DFT results

SnGe3 [P3m1], +2.4% strain applied along the [0001] axis by GFN1-xTB (tight binding) → strain energy per atom 3.848 meV atom⁻¹, uniaxial stress (tension positive) 1.759 GPa
HgCdSeTe [Pmm2], biaxial ε∥ = -1.5%, (010) plane by PBEsol+D3(BJ) → strain energy per atom 2.816 meV atom⁻¹, mean in-plane stress σ∥ (positive = tensile) -0.993 GPa
Sn2Ge3SiN8 [Cm], -1.2% strain applied along the [001] axis by PET-OMAD-S (machine-learned potential) → strain energy per atom 1.865 meV atom⁻¹, uniaxial stress (tension positive) -4.698 GPa
rutile TiO2 [P42/mnm], +1.5% biaxial strain in the (100) plane by LDA → strain energy per atom 4.482 meV atom⁻¹, mean in-plane stress σ∥ (positive = tensile) 4.986 GPa